Sr2Pt3ZnGe4 (space group P-4m2); r²SCAN; ρλ figure of merit along the worst transport axis 25.5 ×10⁻¹⁶ Ω m²
CeCuAl (space group P-62m); r²SCAN; density of electronic states at εF 0.96 per eV per atom
Co3Se8 (space group R-3); r²SCAN; ωp 1.48 eV; Fermi velocity vF (rms) 3.30 ×10⁵ m/s; ρ0λ product 78.6 ×10⁻¹⁶ Ω m²; lowest plasma frequency ωp 1.14 eV; max. plasma freq. 1.63 eV; ρλ product along the best axis 65.6 ×10⁻¹⁶ Ω m²
TlCo2SbCl8 (space group C2/m); r²SCAN+U+rVV10; calculated smallest direct band-gap energy Eg,dir 2.77 eV; calculated E_gap with SO coupling 2.73 eV